Q: What does BEEF-vdW give for ordered GaSb0.875P0.125 (space group P3m1, No. 156)?
A: The energy of mixing from GaP and GaSb in the P63mc structure is 24.54 meV/atom.